orthorhombic CrMo2N3 (Cmc21), ε_biax = +2.4% in the (001) plane by AM05 -> N(E) within ~0.4 eV of EF 0.652 states/eV per atom
monoclinic NbZr2Hf4N7 (C2/m), +3% [001] uniaxial strain by SCAN -> N(E) within ~0.4 eV of EF 0.324 states/eV per atom
orthorhombic W2GeSiO8 (Cmmm), fixed Hf2GeSiO8 cell by GGA-PBE -> N(E) within ~0.4 eV of EF 0.226 states/eV per atom
trigonal VHf2N3 (P-3m1), ε_biax = +1.2% in the (11-20) plane by LAK -> N(E) within ~0.4 eV of EF 0.422 states/eV per atom
rhombohedral Pb3Ba (R-3m), ε_biax = -1.5% in the (0001) plane by r²SCAN -> N(E) within ~0.4 eV of EF 0.463 states/eV per atom, avg. in-plane stress (+ = tension) -1.018 GPa
trigonal Pd4SnTe5Se5 (P3m1), -1.5% [1-100] uniaxial strain by r2SCAN+rVV10 -> N(E) within ~0.4 eV of EF 0.452 states/eV per atom, strain energy Es 1.129 meV atom⁻¹, tension-positive uniaxial stress -0.949 GPa
orthorhombic PdCo3Si8 (Cmmm) by GGA-PBEsol -> N(E) within ~0.4 eV of EF 0.279 states/eV per atom
Ti3CN2 (C2/m), C2/m order by r²SCAN -> N(E) within ~0.4 eV of EF 0.335 states/eV per atom, energy per atom referenced to the C2/c atomic arrangement 1.293 meV atom⁻¹